{"compound": "amorphous InGaZnO4 with 6.9 OH per nm²", "system": "O atom (bonded to C, and to Ga of the surface) of intact adsorbed acetic acid, coverage 0.86 per nm²", "method": "HSE06 ΔSCF on r2SCAN+rVV10 geometries", "remark": "not checked against measurements; one small patch, and a learned potential made the glass; the surface is metastable, as it has a lower form", "chemical shift ΔE_b of the oxygen 1s binding energy relative to oxygen bonded to carbon in AcOH vapour [eV]": -0.95}